Calculated properties

rev-vdW-DF2 with spin-orbit coupling gives an antiparallel bilayer of H-WTe2 on HfS2 in AbC BaB stacking (sites lettered from the bottom, anions in capitals, strained to a common lattice) (remark: not checked against measurements; rough, as the gap is nearly or fully closed; a negative gap means that bands overlap) a calculated electronic band gap of -0.2 eV. HSE06 on r2SCAN+rVV10 geometries predicts that a monolayer of SnS-type SnGeS2 whose upper sublayer holds Ge and S and whose lower sublayer holds Sn and S (relaxed from a polar start) (remark: not checked against measurements) has a calculated electronic band gap of 2.0 eV. HSE06 on r2SCAN+rVV10 geometries predicts that Zn and Ti co-doped wurtzite GaN (8.33% and 8.33% of cation sites, respectively) ((0001) film at +2% biaxial strain, one quasi-random Ga40Zn4Ti4N48 cell, lowest unconstrained path found for polarization reversal in 48 formula units) has a calculated electronic band gap (at the transition state) of 2.8 eV. r²SCAN gives Pca2₁ Hf0.5Zr0.5O2 with Mg on 6.25% and Nb on 12.5% of the cation sites (stress-free, one quasi-random Hf13Zr13Nb4Mg2O64 cell) (remark: not checked against measurements) a calculated electronic band gap (counting any defect levels) of 3.4 eV. HSE06 on r2SCAN+rVV10 geometries predicts that Hf0.5Zr0.5O2:Ba (Pca2₁, 6.25% cation-site substitution, 3.12% of O sites vacant for charge balance) ((001) film at 0% biaxial strain, one quasi-random Hf15Zr15Ba2O62 cell) (remark: not checked against measurements) has a calculated electronic band gap (counting any defect levels) of 5.3 eV. HSE06 on r2SCAN+rVV10 geometries predicts that Hf0.5Zr0.5O2:Ca (Pca2₁, 6.25% cation-site substitution, 3.12% of O sites vacant for charge balance) ((001) film at 0% biaxial strain, one quasi-random Hf15Zr15Ca2O62 cell) (remark: not checked against measurements) has a calculated electronic band gap (counting any defect levels) of 5.1 eV. HSE06 on r2SCAN+rVV10 geometries gives Sr and Ti co-doped wurtzite AlN (8.33% and 8.33% of cation sites, respectively) (stress-free, one quasi-random Al40Sr4Ti4N48 cell, lowest unconstrained path found for polarization reversal in 48 formula units) a calculated electronic band gap (at the transition state) of 2.6 eV. DD-PBE0 on r2SCAN+rVV10 geometries gives perovskite BaZrO3 with 4 Sn for Zr in 8 formula units (one quasi-random cell, stress-free, space group P42/mmc) (remark: not checked against measurements) a calculated electronic band gap of 5.0 eV. DFT-LDA predicts that nitrogen-substituted HfO2 in the antipolar orthorhombic Pbca structure (3.12% of anion sites substituted, compensating vacancies on 1.56% of oxygen sites) (clamped to the polar phase's (111) plane at -2% biaxial strain, in its own lowest orientation, Hf32O61N2 cell) (remark: not checked against measurements) has a calculated electronic band gap (counting any defect levels) of 3.2 eV. HSE06 on r2SCAN+rVV10 geometries gives ZrO2:Al (12.5 cat%) in the monoclinic P21/c phase with compensating V_O on 3.12% of sites (clamped to the polar phase's (001) plane at 0% biaxial strain, in its own lowest orientation, one quasi-random Zr28Al4O62 cell) (remark: not checked against measurements) a calculated electronic band gap (counting any defect levels) of 5.3 eV. HSE06 on r2SCAN+rVV10 geometries gives Pca2₁ HfO2 with Al on 12.5% and W on 6.25% of the cation sites (stress-free, one quasi-random Hf26Al4W2O64 cell, uniform polarization reversal with oxygen crossing the cation planes, through Pbcm) a calculated electronic band gap (at the transition state) of 3.3 eV. HSE predicts that (Ga, V)-codoped t-HfO2 (P42/nmc) with dopants on 9.38% and 9.38% of cation sites, respectively (stress-free, one quasi-random Hf26Ga3V3O64 cell) (remark: not checked against measurements; the tetragonal cell is distorted, and is tetragonal only on average) has a calculated electronic band gap (counting any defect levels) of 3.8 eV. HSE06 on r2SCAN+rVV10 geometries gives HfO2:Gd (Pca2₁, 6.25% cation-site substitution, 1.56% of O sites vacant for charge balance) ((111) film at -2% biaxial strain, one quasi-random Hf30Gd2O63 cell, uniform polarization reversal with oxygen crossing the cation planes, through Pbcm) (remark: 4f levels left out) a calculated electronic band gap (at the transition state) of 4.8 eV. HSE06 on r2SCAN+rVV10 geometries predicts that wurtzite Zn0.67Mg0.33O doped with Hf (4.17% of cation sites), charge-compensated by cation vacancies (4.17% of cation sites) (stress-free, one quasi-random Zn28Mg16Hf2O48 cell) (remark: this method missed its lab check) has a calculated electronic band gap (counting any defect levels) of 3.3 eV. HSE06 on r2SCAN+rVV10 geometries predicts that rocksalt-structured Al0.75Sc0.25N with 8.33% of its cation sites taken by Mg and 8.33% by Hf (stress-free, one quasi-random Al28Sc12Hf4Mg4N48 cell) (remark: this method missed its lab check) has a calculated electronic band gap (counting any defect levels) of 2.4 eV. HSE06 on r2SCAN+rVV10 geometries gives GaN, layered hexagonal, buckling suppressed by constraint, cation-site dopants Ca (8.33%) and Nb (4.17%) (stress-free, one quasi-random Ga42Ca4Nb2N48 cell) (remark: this method missed its lab check) a calculated electronic band gap (counting any defect levels) of 2.5 eV. HSE06 on r2SCAN+rVV10 geometries predicts that lanthanum- and scandium-doped Pca2_1 ZrO2 with the two dopants on 3.12% and 3.12% of the cation sites respectively and 1.56% of the O sites vacant for charge compensation (stress-free, one quasi-random Zr30LaScO63 cell) (remark: not checked against measurements) has a calculated electronic band gap (counting any defect levels) of 4.8 eV. HSE gives HfO2 in the tetragonal P42/nmc structure with Tb replacing 18.8% of the cations, charge-balanced by vacancies on 4.69% of the O sites (stress-free, one quasi-random Hf26Tb6O61 cell) (remark: not checked against measurements; the tetragonal cell is distorted, and is tetragonal only on average; nearer to cubic than to tetragonal; 4f levels left out) a calculated electronic band gap (counting any defect levels) of 5.8 eV. HSE06 on r2SCAN+rVV10 geometries gives rock salt AlN with Li on 12.5% of the cation sites and Hf on 25% of the cation sites (stress-free, one quasi-random Al30Hf12Li6N48 cell) (remark: this method missed its lab check) a calculated electronic band gap (counting any defect levels) of 2.0 eV. HSE06 on r2SCAN+rVV10 geometries predicts that GaN, layered hexagonal, buckling suppressed by constraint, cation-site dopants Mg (8.33%) and Hf (8.33%) (clamped to the wurtzite phase's (0001) plane at +2% biaxial strain, one quasi-random Ga40Mg4Hf4N48 cell) (remark: this method missed its lab check) has a calculated electronic band gap (counting any defect levels) of 2.7 eV. HSE06 on r2SCAN+rVV10 geometries predicts that Pca2₁ HfO2 with La on 9.38% and V on 9.38% of the cation sites (stress-free, one quasi-random Hf26La3V3O64 cell) (remark: not checked against measurements; the polar phase is strongly distorted) has a calculated electronic band gap (counting any defect levels) of 3.5 eV. HSE06 on r2SCAN+rVV10 geometries gives a (001)-oriented SrTiO3/CaTiO3 perovskite superlattice (1 and 3 cation planes in turn, stress-free, space group Pmc21) (remark: not checked against measurements) a calculated electronic band gap of 3.9 eV. HSE06 on r2SCAN+rVV10 geometries predicts that sphalerite-type Zn0.67Mg0.33O with Sr occupying 4.17% of the cation sublattice (stress-free, one quasi-random Zn30Mg16Sr2O48 cell) (remark: this method missed its lab check) has a calculated electronic band gap (counting any defect levels) of 3.3 eV. HSE predicts that monoclinic (P21/c) Hf0.75Zr0.25O2 with Ga on 12.5% of the cation sites and compensating vacancies on 3.12% of the O sites (stress-free, one quasi-random Hf21Zr7Ga4O62 cell) (remark: not checked against measurements) has a calculated electronic band gap (counting any defect levels) of 5.4 eV.